α-cristobalite SiO2(101) with single silanols (one OH per surface Si) at 4.9 per nm², reaction O-SnCl* + Sb(SiMe3)3 → O-Sn(Sb(SiMe3)2)* + SiMe3Cl (ligand swap with a co-reactant; following O-H* + SnCl2 → O-SnCl* + HCl; the grafted Sn is bonded to one O and one OH of the surface), 1.63 nm² cell by r2SCAN+rVV10 → Bader charge of reacting Sn (TS) 1.14 e, Bader charge of reacting Cl (TS) -0.70 e, Bader charge of reacting Sb (TS) -0.54 e, Bader charge of reacting Si (TS) 2.61 e